Calculated properties

gaseous MoCl3I⁻, quartet, anion of: trichloroiodomolybdenum | ωB97X-D3(BJ) | largest Cl-Mo-I angle 142 degrees